Computed values

SiC [F4̄3m, no. 216], P substituting for C at the Si core of the Lomer edge dislocation, Burgers vector 1/2⟨110⟩, line along ⟨110⟩, glide plane (001), core structure: 5/7 ring, one defect per 12.3 Å of line | r2SCAN (remark: the crystal between the cell's cores is strongly sheared) | d_NN(P) at the dislocation core, q = +1 2.24 Å | Löwdin charge on P at the dislocation core in charge state +1 -0.16 e | distance of the lowest-energy site from the dislocation core centre, charge state +1 1.1 Å | excess Voronoi cell volume in the defect-free core at its preferred segregation site (charge state +1) 32.7 %